First-principles data

[SCAN+rVV10] Ag2ZnSiS4 [Pc], +1.5% uniaxial strain along [010]: computed smallest direct gap = 2.236 eV [measured: unstrained Ag2ZnSiS4 (monoclinic, Pc): band gap = 3.28 eV (direct)]